Sc2Co3Ru (R-3m) by r2SCAN → DOS at the Fermi level 0.70 per eV per atom
C10H10N2O2 (P21/c) by r2SCAN+rVV10 → conduction-band effective mass 7.80 m0
triclinic C₃H₃O₂N₄I (P-1) by r2SCAN+rVV10 shifted to the HSE06 gap → static index of refraction (electronic only) 1.87, high-frequency dielectric constant 3.50, index of refraction at 589 nm 1.94, double refraction at long wavelengths 0.536, birefringence at a wavelength of 589 nm 0.617, V-number 14
tetragonal Pt₂ZrSc₂ (P4/mbm) by r2SCAN → CIE L* 80, CIELAB red-green coordinate a* -2, b* coordinate in CIELAB colour space 11, C*_ab 11
orthorhombic PtRuMoV (Pmmm) by r2SCAN → unscreened Drude plasma energy 6.81 eV, unscreened plasma energy (minimum over polarisation directions) 6.56 eV, lowest bulk plasmon energy 12.83 eV, plasmonic figure of merit −ε′/ε″ at 633 nm 0.06, percentage of solar radiation absorbed by an opaque slab 33 %, visible light transmittance of a 10 nm film 11 %
tetragonal BiCa₂Ba₂SbO (I4mm) by r2SCAN+rVV10 → valence-band hole effective mass within the ab plane 0.18 m0, effective hole mass along the crystallographic c axis 3.0 m0
monoclinic Ba₂PO₄Br (P2₁/c) by r2SCAN → calculated E_g^dir 5.04 eV
rhombohedral Zn₁₇HfCa (R3m) by r2SCAN → average interband dielectric loss factor ε″ over the 800–2500 nm band 60
orthorhombic CrMo₂V₃ (Cmmm) by r2SCAN → worst-axis resistivity scaling figure of merit ρ_0 × λ 12.7 ×10⁻¹⁶ Ω m²
orthorhombic CsN₂H₅ (Pnma) by r2SCAN → NN N–H separation 1.02 Å, NN Cs–N separation 3.07 Å
tetragonal Pt₄Pd₄Mn (I4/mmm) by r2SCAN → nearest-neighbour Pt–Pt distance 2.72 Å, NN Mn–Pd separation 2.74 Å
orthorhombic GaIn₄Ba (Cmcm) by r2SCAN → barium 5d density of states at the Fermi energy per eV per barium atom 0.41, indium 5s density of states at the Fermi energy per eV per indium atom 0.11, indium 5p density of states at the Fermi energy per eV per indium atom 0.33, gallium 4s density of states at the Fermi energy per eV per gallium atom 0.11, gallium 4p density of states at the Fermi energy per eV per gallium atom 0.25